At the MS0 level, MnP₂RuY in No. 119 shows a density of states within about 0.4 eV of the Fermi level of 0.545 states/eV per atom.